First-principles data

PBE+D3(BJ) run on Ti3Mo2WSe12 in P-62m finished: E_mix (ref. TiMoSe4 and TiWSe4, both P-6m2) = -0.852 meV per atom
LDA+SOC run on Ti3MoW2Se12 in P-62m (remark: doubtful: it includes the strain energy of another functional's geometry) finished: E_mix (ref. TiMoSe4 and TiWSe4, both P-6m2) = -0.869 meV per atom